interstitial H in amorphous In-Ga oxide (In:Ga = 1:2), 180-atom sample no. 1 | HSE06 (relaxed in HSE06) + transition-state theory with r2SCAN prefactors (remark: a learned potential made the glass; the activation energy is too high, to judge by measurements; the highest saddle's energy is only estimated) | log10 D (cm²/s) at 100 °C, q = +1: -20.5 | log10 D (cm²/s) at 200 °C, q = +1: -16.4 | log10 D (cm²/s) at 300 °C, q = +1: -13.7 | log10 D (cm²/s) at 400 °C, q = +1: -11.8
the gas-phase dissociation WF5(SMe) → WF5 + SMe | r2SCAN-D4//ωB97X-D3(BJ) (remark: not checked against measurements) | bond dissociation energy at 0 K: 2.65 eV